Calculated properties

cubic K2Ge2O3 (I213) / r2SCAN / energy of formation -1.6 eV per atom
orthorhombic Ba2Pd2Ge (Fdd2) / r2SCAN / energy of formation -0.7 eV per atom